Crystal; Functional; Electron-phonon coupling parameter; Electronic mean free path ℓ at room temperature [nm]; experiment
Cu; r²SCAN; 0.125; 39.81; electron–phonon coupling constant 0.08 (femtosecond pump-probe reflectivity)